Q: What does r2SCAN meta-GGA give for YbFe₄Al₈ intermetallic (space group I4/mmm, no. 139)?
A: The Bader volume averaged over Yb sites is 15.1 Å^3, the Bader volume averaged over Fe sites is 20.2 Å^3 and the Bader volume averaged over Al sites is 11.7 Å^3.

Task: estimate the r²SCAN+rVV10 result for O₃P₄S₆ (space group P2₁/m, no. 11).
Answer: Bader volume averaged over P sites 9.7 Å^3, Bader volume averaged over O sites 14.6 Å^3 and Bader volume averaged over S sites 31.7 Å^3

Q: What does r²SCAN+rVV10 give for C₈H₁₁Cl₂O₂PPd (space group P-1, no. 2)?
A: The Bader volume averaged over Pd sites is 20.1 Å^3, the Bader volume averaged over H sites is 6.4 Å^3, the Bader volume averaged over C sites is 11.1 Å^3, the Bader volume averaged over P sites is 7.1 Å^3, the Bader volume averaged over O sites is 14.4 Å^3 and the Bader volume averaged over Cl sites is 30.7 Å^3.

Q: What does r²SCAN+U give for Cu₅Li₂O₁₄Si₄ (space group P-1, no. 2)?
A: The Bader volume averaged over Li sites is 3.2 Å^3, the Bader volume averaged over Cu sites is 10.7 Å^3, the Bader volume averaged over Si sites is 2.8 Å^3 and the Bader volume averaged over O sites is 14.2 Å^3.